## Al-Cu compound Al$_2$Cu (P$\bar{3}$m1), -1.2% (0001) biaxial strain
DFT-LDA results
density of states within about 0.2 eV of the Fermi level: 0.224 states/eV per atom
mean Fermi velocity: 10.95 10⁵ m/s

## 3C-SiC (F-43m), +2% biaxial strain in the (001) plane, other dimensions held
GGA-PBE results
energy relative to the unstrained cell: 12.90 meV/atom
mean in-plane stress, positive in tension: 9.502 GPa

## titanium sulfide (TiS$_2$) (P$\bar{3}$m1), ε$_{biax}$ = +3% in the (0001) plane, all other strains zero
DFT-LDA results
calculated band gap: 0.00 eV
experiment: unstrained TiS2 (CdI2 type, P-3m1): band gap 0.3 eV (single crystal)

## PbCdSSe (R3m), uniaxial strain ∥ [0001]: -2%
MACE-MPA-0 (machine-learned potential) results
volume: 25.0 Å³ per atom

## VNCl (Cmmm)
HSE results
largest spin moment on one atom: 1.198 μB

## GaB3N3As (Pmm2), at 2 GPa
DFT-LDA results
calculated smallest direct gap: 0.959 eV

## TiVS$_2$Se$_2$ (P2/m)
PBE+D3(BJ) results
volume: 18.2 Å³ per atom

## Ag2HgGeS4 (I-4)
PBE+D3(BJ) results
calculated band gap: 0.44 eV

## lanthanum nickel silicide (La$_2$NiSi$_6$) (Amm2)
PET-OMat-S (machine-learned potential) results
volume: 19.6 Å³ per atom

## Mg$_2$Cd$_2$SeTe$_3$ (Fmm2), +2.4% (001) biaxial strain
HSE06@PBE results
calculated smallest direct gap: 2.056 eV

## Pd2PtCo3O6 (C2/m), at 5 GPa
PW91 results
volume: 10.3 Å³ per atom

## TaZrN2 (P3m1), at 6 GPa
DFT-LDA results
volume: 13.3 Å³ per atom